Computed values

[DFT-LDA] IrCuAl4 (I422): density of states within about 0.2 eV of the Fermi energy = 0.390 states/eV per atom
[DFT-LDA] monoclinic TaMoS4 (Cm), biaxial ε∥ = +1.5%, (100) plane: density of states within about 0.2 eV of the Fermi energy = 0.443 states/eV per atom, energy difference ΔE with respect to the unstrained lattice = 6.470 meV per atom, mean in-plane normal stress in the tension-positive convention = 4.010 GPa
[r²SCAN] monoclinic Rh2NiCu (Cm): density of states within about 0.2 eV of the Fermi energy = 1.344 states/eV per atom, average Fermi velocity = 2.173 10⁵ m/s
[DFT-LDA] hexagonal TiTaN2 (P-6m2): density of states within about 0.2 eV of the Fermi energy = 0.429 states/eV per atom, average Fermi velocity = 3.934 10⁵ m/s
[DFT-LDA] tetragonal TiNbC2 (P4/mmm): density of states within about 0.2 eV of the Fermi energy = 0.314 states/eV per atom, average Fermi velocity = 6.303 10⁵ m/s
[WC] Y2AgGa (P4/mmm), at 1.5 GPa: density of states within about 0.2 eV of the Fermi energy = 0.650 states/eV per atom, average Fermi velocity = 3.483 10⁵ m/s
[GGA-PBE] monoclinic In2AlNAs2 (Cm): density of states within about 0.2 eV of the Fermi energy = 0.029 states/eV per atom
[GGA-PBEsol] Ce3Sn (Pm-3m): density of states within about 0.2 eV of the Fermi energy = 3.014 states/eV per atom, average Fermi velocity = 1.438 10⁵ m/s, spin polarization ratio near the Fermi energy = 35.10 %, largest local magnetic moment (spin contribution) = 0.557 μB